Calculated properties

When Co2Ir (space group Cm) is calculated with r2SCAN meta-GGA, the states at Fermi level with spin-orbit coupling is 0.80 per eV per atom and the cohesive energy with spin-orbit coupling is 5.20 eV/atom.
We ran r2SCAN meta-GGA on Ca2YSc (space group P4mm) and found that its volume is 35.4 Å³ per atom.
When CaIr4B4 (space group P42/n) is calculated with r2SCAN meta-GGA (remark: metallic, and in good metals electrons carry most of the heat), the bulk over shear modulus is 3.24, the longitudinal sound speed is 5.19 km/s, the transverse sound speed is 2.43 km/s, the mean sound speed is 2.73 km/s, the Debye temperature is 349 K and the minimum lattice thermal conductivity is 1.0 W/(m K).
We ran r2SCAN meta-GGA on CuZn2(AsO4)2 (space group P-1) and found that its largest spin moment within a sphere is 0.69 μB.
When Ba2NiTaO6 (space group Fm-3m) is calculated with r2SCAN+U, the bulk modulus is 137 GPa.
When K2CeNpTe4 (space group P2/m) is calculated with r2SCAN+rVV10, the nearest neighbours (Np–Te) is 3.18 Å, the nearest neighbours (Ce–Te) is 3.20 Å and the nearest neighbours (K–Te) is 3.50 Å.
When K2Na3SiP3 (space group Pnma) is calculated with r2SCAN+rVV10, the mean Bader charge (K) is 0.76 e, the mean Bader charge (Na) is 0.81 e, the mean Bader charge (Si) is 1.75 e and the mean Bader charge (P) is -1.90 e.
When MnFe2PtN (space group P4/mmm) is calculated with r2SCAN meta-GGA, the mean Bader basin volume (Mn) is 9.4 Å³, the mean Bader basin volume (Fe) is 9.8 Å³, the mean Bader basin volume (Pt) is 21.2 Å³ and the mean Bader basin volume (N) is 8.8 Å³.
When Rb5CdF8 (space group I-4) is calculated with HSE06 hybrid DFT, the calculated band gap is 0.00 eV.
We ran r2SCAN+rVV10 on Sc6SnSb5 (space group C2/m) and found that its unscreened plasma energy of free electrons is 2.97 eV, its lowest plasmon is 15.49 eV, its sunlight absorbed by an opaque piece is 54 %, its daylight through a 10 nm film is 32 %, its width of hyperbolic range is 0.00 eV and its mean interband ε2 from 800 to 2500 nm is 19.
We ran r2SCAN meta-GGA on NbWB2 (space group Pmc21) and found that its field gradient Vzz (Nb) is -1.43 ×10²¹ V/m², its field gradient's asymmetry (Nb) is 0.43, its quadrupole coupling size (Nb) is 11.1 MHz, its highest NQR line (Nb) is 1.82 MHz, its field gradient Vzz (W) is 4.54 ×10²¹ V/m² and its field gradient's asymmetry (W) is 0.72.
We ran r2SCAN+U on Sr2MnMoO6 (space group C2/c) and found that its nearest neighbours (Mo–O) is 1.92 Å, its nearest neighbours (Mn–O) is 2.14 Å and its nearest neighbours (Sr–O) is 2.51 Å.